Computed values

compound & symmetry & theory & mean distance from Ca to its 5 nearest neighbours [Å] \\
\hline
ordered Ba$_{1.5}$Ca$_{0.5}$BeN$_2$ & Amm2, orthorhombic & HSE06 & 2.752 \\